First-principles data

When Rb₂NpPuBr₈ (P1̄) is calculated with r2SCAN+rVV10, the Np spin moment magnitude (with SOC) is 3.59 Bohr magnetons and the Pu spin moment magnitude (with SOC) is 4.62 Bohr magnetons.
We ran r²SCAN on Ca₃Ni₆PdPt₂ (R3̄m) and found that its Ni spin moment magnitude (with SOC) is 0.54 Bohr magnetons, its Pt spin moment magnitude (with SOC) is 0.16 Bohr magnetons and its total m_s (with SOC) is 3.01 μB per formula unit.
When Zr₂FeIr₉ (P4/mmm) is calculated with r²SCAN, the Fe spin moment magnitude (with SOC) is 3.27 Bohr magnetons and the total m_s (with SOC) is 3.19 μB per formula unit.
When Hf₆FeGe₂ (P6̄2m) is calculated with r²SCAN, the Fe spin moment magnitude (with SOC) is 1.91 Bohr magnetons and the total m_s (with SOC) is 2.51 μB per formula unit.
When RbPu₂Cl₅ (I4/mcm) is calculated with r2SCAN+rVV10, the Pu spin moment magnitude (with SOC) is 5.18 Bohr magnetons and the total m_s (with SOC) is 11.71 μB per formula unit.
When LaCo2SbN (Cmcm) is calculated with r²SCAN, the Co spin moment magnitude (with SOC) is 1.21 Bohr magnetons and the N spin moment magnitude (with SOC) is 0.20 Bohr magnetons.
When Li₃CrU₂S₆ (P1̄) is calculated with r²SCAN, the Cr spin moment magnitude (with SOC) is 3.46 Bohr magnetons, the U spin moment magnitude (with SOC) is 2.13 Bohr magnetons and the total m_s (with SOC) is 8.78 μB per formula unit.
We ran r²SCAN on Ni₂PtCu₅ (I4/mmm) and found that its Ni spin moment magnitude (with SOC) is 0.26 Bohr magnetons and its total m_s (with SOC) is 0.46 μB per formula unit.